Rb₂KAu₃Bi₂ [R-3m, #166], neutral Au vacancy, 32-atom supercell, referenced to the pure elements by MACE-MPA-0+D3(BJ) (machine-learned potential) => formation energy 0.52 eV
La₃ScO₆ [R-3, #148], neutral Sc vacancy (site 1 of 2), 40-atom supercell, referenced to the pure elements by r2SCAN+D3(BJ)-ATM => formation energy 14.56 eV
MgCdSTe [Pmm2, #25], neutral Cd vacancy, 32-atom supercell, referenced to the pure elements by r2SCAN+D3(BJ)-ATM => formation energy 2.99 eV
Mg₃Cu₂Zn₂P₄ [P-3m1, #164], neutral Zn vacancy, 33-atom supercell, referenced to the pure elements by DFT (PBEsol) => formation energy 0.69 eV
LaZrTe₃ [C2/m, #12], neutral Zr vacancy, 30-atom supercell, referenced to the pure elements by SevenNet-0 (machine-learned potential) => formation energy 1.79 eV
Ti₂Se₃ [P2₁/m, #11], neutral Ti self-interstitial, 30-atom simulation cell, Se-rich chemical potentials by DFT (LDA) (remark: doubtful: it includes the strain energy of another functional's geometry) => formation energy 1.55 eV
Ga6P4AsSb [Pm], neutral P-on-Ga antisite (site 1 of 6), 24-atom cell, from the pure elements by DFT (r2SCAN) (remark: doubtful) => formation energy 2.78 eV
double perovskite LiLa₂RuO₆, neutral H interstitial, 40-atom supercell, referenced to the pure elements by BEEF-vdW (remark: not the ground state; doubtful: it includes the strain energy of another functional's geometry) => formation energy 0.09 eV